{"formula": "Ga on Si's site near the interface of SiO2 on the polar faces of GaN", "case": "5.7 Å into the amorphous SiO2 from interface 2, the N face, (000-1), of GaN against SiO2, at a site bonded to 4 O", "xc": "HSE06", "remark": "one site in one model; this method missed its lab check", "ε_vert(0→-1) − E_VBM(GaN) [eV]": 2.20, "E_rel (q: 0 → -1, after the vertical transition) [eV]": 1.61, "ΔQ (0/-1) [amu^½ Å]": 3.5}
{"formula": "H interstitial near the interface of fully strained Al0.5Ga0.5N on GaN(0001)", "case": "6.3 Å from interface 1 toward the Al0.5Ga0.5N interior, Ga-face ((0001)) GaN abutting Al0.5Ga0.5N, relaxed to 1 Ga + 1 N bonds at charge +1 and to 1 Al + 2 Ga bonds at charge -1", "xc": "HSE06", "remark": "one site in one model; one charge is only metastable; the H stays a proton, with its electrons on the stack's own atoms; its depth differs with its charge; this method missed its lab check; includes rebonding", "ε_vert(0→+1) − E_VBM(GaN) [eV]": 2.48, "E_rel (q: 0 → +1, after the vertical transition) [eV]": 1.30, "ΔQ (+1/0) [amu^½ Å]": 8.9}
{"formula": "near-interface V_Al in a pseudomorphic Al0.25Ga0.75N/GaN(0001) heterostructure", "case": "6.1 Å deep in Al0.25Ga0.75N, from interface 2 (N-polar (000-1) GaN against Al0.25Ga0.75N), 4-fold N coordinated", "xc": "HSE06", "remark": "one site in one model; one charge is only metastable; the defect moves or rebonds away from this site; this method missed its lab check", "ε_vert(+4→+3) − E_VBM(GaN) [eV]": 0.66, "E_rel (q: +4 → +3, after the vertical transition) [eV]": 0.70, "ΔQ (+4/+3) [amu^½ Å]": 2.0}